According to MACE-MPA-0 (machine-learned potential), the (010) surface plane of Au1 Cu1 Sn2 (space group Imm2) (5.3 Å film) has an E_surf of 0.75 J m⁻².
At the r2SCAN level, a barium substitutional on cesium in Cs2 Mn1 Te2 (space group C2/c) (1 in 12) shows a unit-cell parameter a of 10.66 Å, a b-axis length of 15.30 Å, a unit-cell edge length c of 7.137 Å, a ⟨d⟩ from the doped site to its 10 NNs of 3.872 Å and a per-atom volume change ΔV/V_0 of -2.173 %.